1. zinc copper aluminum telluride Zn2CuAl2Te6 in P1: DFT-PBEsol average DOS within approximately ±0.4 eV of the Fermi level 0.349 states/eV per atom, ΔE_mix vs. R3 Zn3Al2Te6 and R3 Cu3Al2Te6 13.25 meV per atom
2. tantalum palladium sulfide Ta2PdS6 in C2/m, vanadium replacing Ta, 16.7% V: vdW-DF3-opt1 average DOS within approximately ±0.4 eV of the Fermi level 0.178 states/eV per atom